Calculated properties

Task: estimate the DFT-r2SCAN result for F4 O2 Rb2 W1 (space group P2<sub>1</sub>/m).
Answer: r2SCAN Boltzmann-transport lattice thermal conductivity κ<sub>l</sub> along the best-conducting direction at 300 K 0.74 W/mK